{"compound": "In6Te3Se2S", "space_group": "Cm, no. 8", "system": "+2.25% shear, axes [010] and [001]", "method": "PBE+D3(BJ)", "average nearest-neighbor distance [angstrom]": 2.716, "shortest In nearest-neighbour distance [angstrom]": 2.586, "distance from indium to the furthest atom in its first coordination sphere [angstrom]": 2.822}
{"compound": "Sb8Se3Te", "space_group": "P3m1, no. 156", "system": "-3.6% biaxial strain in (0001), no Poisson relaxation", "method": "r2SCAN", "average nearest-neighbor distance [angstrom]": 2.863, "shortest Te nearest-neighbour distance [angstrom]": 2.991, "distance from tellurium to the furthest atom in its first coordination sphere [angstrom]": 3.487}
{"compound": "TlI", "system": "2D slab, in-plane strain: +6%, biaxial", "method": "r²SCAN+rVV10", "average nearest-neighbor distance [angstrom]": 3.216, "geometric thickness (center to center of the outermost atoms) [angstrom]": 3.310, "shortest Tl nearest-neighbour distance [angstrom]": 3.216, "distance from thallium to the furthest atom in its first coordination sphere [angstrom]": 3.681}
{"compound": "Ni", "experiment": "a = 3.52 Å (cubic, 300 K)", "method": "PBE", "average nearest-neighbor distance [angstrom]": 2.487, "lattice parameter a [angstrom]": 3.517, "average Ni-site bond length (12 nearest neighbors) [angstrom]": 2.487}
{"compound": "Sn4SSe3", "space_group": "Pmm2, no. 25", "system": "lattice parameters set to Zn4SSe3 values", "method": "rev-vdW-DF2", "average nearest-neighbor distance [angstrom]": 2.778, "average Sn-site bond length (5 nearest neighbors) [angstrom]": 2.840}
{"compound": "C40 HfSn2", "system": "+2.4% biaxial strain in (0001), no Poisson relaxation", "method": "r2SCAN", "average nearest-neighbor distance [angstrom]": 3.016, "shortest Sn nearest-neighbour distance [angstrom]": 3.016, "distance from tin to the furthest atom in its first coordination sphere [angstrom]": 3.282}
{"compound": "BiSbSe3", "system": "2D slab, in-plane strain: +2%, biaxial", "method": "PBE", "average nearest-neighbor distance [angstrom]": 2.878, "geometric thickness (center to center of the outermost atoms) [angstrom]": 6.855, "shortest Se nearest-neighbour distance [angstrom]": 2.791, "distance from selenium to the furthest atom in its first coordination sphere [angstrom]": 3.088}
{"compound": "K2RbBiBr6", "space_group": "Fm-3m", "system": "on the lattice of K2RbBiI6", "method": "r2SCAN", "average nearest-neighbor distance [angstrom]": 3.314, "average Br-site bond length (2 nearest neighbors) [angstrom]": 3.241}
{"compound": "NbSnTe4", "system": "2D slab", "method": "PBEsol", "average nearest-neighbor distance [angstrom]": 2.805, "geometric thickness (center to center of the outermost atoms) [angstrom]": 3.498, "lattice parameter a [angstrom]": 3.665, "b lattice parameter [angstrom]": 7.307, "average Te-site bond length (3 nearest neighbors) [angstrom]": 2.872}
{"compound": "ScLaSi2O7", "space_group": "C2", "system": "on the lattice of ScInSi2O7", "method": "PBEsol", "average nearest-neighbor distance [angstrom]": 1.710, "average La-site bond length (6 nearest neighbors) [angstrom]": 2.352}
{"compound": "WSSe", "system": "2D slab, in-plane strain: -2.4%, biaxial", "method": "PBEsol", "average nearest-neighbor distance [angstrom]": 2.430, "geometric thickness (center to center of the outermost atoms) [angstrom]": 3.303, "shortest Se nearest-neighbour distance [angstrom]": 2.509, "distance from selenium to the furthest atom in its first coordination sphere [angstrom]": 2.509}
{"compound": "2H-ScCuO2", "space_group": "P63/mmc", "system": "+2.4% biaxial strain in the (10-10) plane, other dimensions held", "method": "PBEsol", "average nearest-neighbor distance [angstrom]": 1.920, "shortest O nearest-neighbour distance [angstrom]": 1.851, "distance from oxygen to the furthest atom in its first coordination sphere [angstrom]": 1.851}